Calculated properties

When Nb2MnIr3 [Cmmm] (spins 120° spiral) is calculated with DFT (LDA) (remark: doubtful), the energy relative to the parallel start is 10.96 meV per Mn atom.
When TiMn2 [Fd-3m] (up-up-down-down antiferromagnetic order) is calculated with SCAN+rVV10 (remark: doubtful: it includes the strain energy of another functional's geometry), the energy relative to the parallel start is -28.95 meV per Mn atom.